ωB97M-V/SMD//B3LYP-D4 predicts that the aqueous cleavage of the W-O bond of WO2(OH)-OWO2OH (a cluster model of WO3) by HF2⁻ (2 further explicit waters, etchant at 1 mol/L, a path on which the metal first binds the new group) (remark: this method missed its lab check; includes the metal's uptake of water; the metal may hold too few waters; forms with a further bridge, which can be much lower, were left out) has a relative Gibbs energy of the pre-reactive complex (25 °C, separated reactants as zero) of -46.8 kJ/mol, a Gibbs free energy change at 25 °C from the separated reactants to transition state 1 (W-F bond-forming step) of -35.2 kJ/mol, a ΔG of the first intermediate (bond unbroken, new non-aqua ligand on the metal) vs. separated reactants at 25 °C of -63.8 kJ/mol, a Gibbs free energy of TS2 (W–F bond formation with H transfer) relative to the separated reactants at 25 °C of -52.0 kJ/mol, a relative free energy of the bond-intact second intermediate bearing a new non-aqua ligand on the metal (25 °C, sum of isolated reactants set to zero) of -97.7 kJ/mol and a ΔG of the product complex vs. separated reactants (25 °C) of -71.8 kJ/mol.
PBEsol on r2SCAN geometries predicts that Fe_Ir in IrAl in Pm-3m, no. 221 has a local magnetic moment on Fe of 0 Bohr magnetons.
r2SCAN gives an In atom (bonded to 6 O at 2.14 to 2.32 Å) in amorphous InZnO_x (In/Zn = 1/3) (defect-free quenched configuration #7) (remark: such values missed their lab check, which had only other elements; a learned potential made the glass) a quadrupole coupling constant C_Q of ¹¹⁵In of 86 MHz and an electric-field-gradient (EFG) asymmetry η of 0.46.
DD-r2SCAN predicts that C_O–S_O in monoclinic hafnium(IV) oxide (most stable configuration of each charge state) (remark: not checked against measurements) has a lowest eigenvalue of the elastic dipole tensor in charge state 0 (positive for lattice expansion) of 2.3 eV, a second-largest principal component of the elastic dipole tensor for charge state 0 (positive if the defect expands the lattice) of 5.9 eV and a largest eigenvalue of the defect force-dipole tensor at charge 0 (positive when the defect expands the lattice) of 25.5 eV.
r2SCAN+rVV10 gives the reaction Al-N + H2 → Al-H + H-N of one molecule with one Al-N bond in amorphous Al3O3N network (at one 1.89 Å bond picked as typical, with the attacked Al bonded to 1 O and 3 N, and the leaving N to 4 Al at angles of 82°, 88° and 114° to the bond, at the transition state) (remark: a learned potential made the glass; other bonds change too; the attacked bond doesn't fully break) an attacked-Al Bader charge of 2.42 e, a Bader charge q(N) of the leaving atom of -2.17 e, a Bader charge on the attacking H atom of the molecule of -0.64 e and a Bader charge of the transferred hydrogen of 0.36 e.
r2SCAN+rVV10 gives one H2 molecule on free-standing trigonal-prismatic (1H) monolayer MoS2 with a single-ring pore of three Mo and three S columns (remark: r2SCAN+rVV10 missed its lab check on the few such cases measured; the empty sheet may be in a higher spin state; the molecule can also react with the sheet) a physical adsorption energy (negative = energetically favorable) of -0.035 eV.
RPBE gives a Si dangling bond (backed by two Si and one Ge, a centre of the Pb family) near the interface of SiO2 on Si0.5Ge0.5(001) strained to Si (0.9 Å into the Si0.5Ge0.5 from interface 1, total charge 0, reaction: Si-H + H2O → Si-OH + H2) (remark: one path at one site in one model; the reactants have a lower arrangement; not checked against measurements) an initial-state energy E_IS referenced to the isolated neutral passivated dangling bond and H2O(g) of 0.66 eV.
harmonic transition-state theory on optB88-vdW//rev-vdW-DF2 gives the reaction BH3* → BH2* + H* on Rh(111) precovered with 1.3 hfac per nm² (1.57 nm² cell, hfac: hexafluoroacetylacetonate) (remark: the same calculation in rev-vdW-DF2 missed its lab check on clean surfaces' barriers; any barrier to entering the layer is left out) a log10 of the reactive sticking coefficient at 300 °C, neglecting site blocking by the layer of 0.0.
non-spin-polarized r2SCAN+rVV10//rev-vdW-DF2 predicts that the reaction Hf(NH3)Cl4* → Hf(HCl)(NH2)Cl3* on HfN(100) (remark: the same calculation in rev-vdW-DF2 missed its lab check; these minima needn't be the lowest) has a forward activation energy from the local minimum immediately preceding the transition state of 0.565 eV and a transition-state energy relative to the local minimum just after it on the reaction path of 0.017 eV.
r2SCAN+rVV10 predicts that the band of the Ge-Si stretch of Si bonded to three C and Ge (one mode per cell) at the reacting site after the step Ge-H* + SiMe3(NMe2) → Ge-SiMe3* + HNMe2 on Ge(100)-(2×1):H with one H bonded to each Ge of every dimer (cell covering 1.3 square nanometres) (remark: the product may have lower forms) has a wave number (harmonic) of 344 cm⁻¹ and a vibrational wavenumber in the harmonic approximation with hydrogen exchanged for deuterium of 323 cm⁻¹.
rev-vdW-DF2 gives TaCl adsorbed on I-precovered (2.9 nm⁻²) Al-terminated Al3Ta(110) (1.4 nm² of surface per periodic cell) (remark: an adsorbed state may be short-lived) a shortest Ta_ads–Ta_surf distance of 2.66 Å, a d(Ta_ads–Al_surf), shortest of 2.71 Å and an internal Ta-Cl bond length of the adsorbate of 2.37 Å.
HSE06 (relaxed in HSE06) predicts that H at an interstitial site in amorphous In-Ti oxide (In:Ti = 5:1 at. ratio) (electron chemical potential at the CBM, ½H2 as the reservoir) (remark: a learned potential made the glass; not checked against measurements; single trapped electrons weren't searched, and may be lower in hybrids) has a standard deviation across samples of the minimum formation energy over all sites, charge +1 of 0.23 eV and an inter-sample SD of ΔE_f at the energetically preferred site in the -1 charge state (only the hydride included in the -1 state) of 0.16 eV.